Calculated properties

r2SCAN+U+rVV10 run on Mn2Sn2O5 (space group Pc) finished: magnetic moment = 0.00 μB per atom
DFT (r2SCAN) run on Mn2CoIr (space group P4/mmm) (remark: the magnetic order is undecided) finished: magnetic moment = 0.40 μB per atom
r2SCAN+rVV10 run on intermetallic NaZnBi6 (space group P21/m) finished: magnetic moment = 0.00 μB per atom
DFT (r2SCAN) run on MgIn2SiN4 (space group I-4) finished: magnetic moment = 0.00 μB per atom
hybrid DFT (HSE06) run on lanthanum copper titanium oxide (La2CuTiO6) (space group Pmc21) finished: magnetic moment = 0.00 μB per atom
DFT-PBEsol run on Zr2Mn3Ga (space group P63/mmc) finished: magnetic moment = 0.00 μB per atom
r2SCAN+rVV10 run on SnTeO4 (space group P21/c) finished: magnetic moment = 0.00 μB per atom
r2SCAN+rVV10 run on MgAlPO (space group Imm2) finished: magnetic moment = 0.00 μB per atom
r2SCAN+rVV10 run on FeCuAsI (space group R-3m) finished: magnetic moment = 0.00 μB per atom
r2SCAN+rVV10 run on copper selenide (Cu2Se3) (space group P3m1) finished: magnetic moment = 0.00 μB per atom
r2SCAN+U run on molybdenum oxide (Mo2O5) (space group C2/m) finished: magnetic moment = 0.00 μB per atom
r2SCAN+rVV10 run on sodium lithium strontium sulfide (NaLi3Sr2S4) (space group P3m1) finished: magnetic moment = 0.00 μB per atom
DFT (r2SCAN) run on barium copper telluride (Ba2CuTe3) (space group P-4m2) (remark: the magnetic order is undecided) finished: magnetic moment = 0.00 μB per atom
r2SCAN+rVV10 run on BeGe2P2 (space group Pnna) finished: magnetic moment = 0.00 μB per atom
rev-vdW-DF2 run on actinium indium telluride (AcInTe2) (space group I41/amd) finished: magnetic moment = 0.00 μB per atom
DFT (r2SCAN) run on copper scandium aluminum oxide (Cu2ScAlO4) (space group P63/mmc) finished: magnetic moment = 0.00 μB per atom
DFT (r2SCAN) run on Na4WSe4S (space group P3) finished: magnetic moment = 0.00 μB per atom
DFT (r2SCAN) run on magnesium nickel hydride (MgNi2H3) (space group Cmce) finished: magnetic moment = 0.00 μB per atom
DFT (r2SCAN) run on strontium zinc gallium sulfide (SrZnGa2S5) (space group P212121) finished: magnetic moment = 0.00 μB per atom
r2SCAN+U run on tungsten oxide (W2O5) (space group P-3m1) finished: magnetic moment = 0.00 μB per atom
DFT (r2SCAN) run on titanium nickel nitride (Ti5NiN) (space group P4/nmm) (remark: the magnetic order is undecided) finished: magnetic moment = 0.00 μB per atom
r2SCAN+rVV10 run on Zn3Sb2As4 (space group P21) finished: magnetic moment = 0.00 μB per atom
DFT (r2SCAN) run on gallium aluminum oxide (Ga3Al10O17) (space group P-1) finished: magnetic moment = 0.00 μB per atom
DFT (r2SCAN) run on barium aluminum rhodium oxide (BaAlRhO4) (space group P21/m) finished: magnetic moment = 0.00 μB per atom
r2SCAN+rVV10 run on calcium indium telluride (CaIn2Te4) (space group P4/nbm) finished: magnetic moment = 0.00 μB per atom
r2SCAN+U run on copper cobalt indium oxide (CuCoInO4) (space group P2/m) finished: magnetic moment = 0.00 μB per atom
DFT (r2SCAN) run on Ba5C2F2 (space group I4/mmm) (remark: the magnetic order is undecided) finished: magnetic moment = 0.27 μB per atom
DFT (r2SCAN) run on TiGe3N5 (space group R3m) (remark: the magnetic order is undecided) finished: magnetic moment = 0.09 μB per atom
DFT (r2SCAN) run on intermetallic ScIr2 (space group P63/mmc) finished: magnetic moment = 0.00 μB per atom
r2SCAN+U run on hafnium titanium oxide (HfTi2O5) (space group P63/mmc) finished: magnetic moment = 0.00 μB per atom
DFT (r2SCAN) run on calcium zinc hafnium nitride (CaZnHf2N4) (space group R-3m) finished: magnetic moment = 0.00 μB per atom
r2SCAN+rVV10 run on Ge2WO7 (space group P-1) finished: magnetic moment = 0.00 μB per atom